{"compound": "α-quartz SiO₂", "space_group": "P3₂21", "system": "P at the Si position, charge 0, spin 1/2, about C2 symmetry, nucleus: Si with 4 O at 1.61 Å, 4.63 Å from the atom with the most spin", "method": "DD-PBE0 on HSE06 geometries", "remark": "this charge is never the stable one", "net spin on the atom (in its Voronoi cell) [electrons]": 0.000}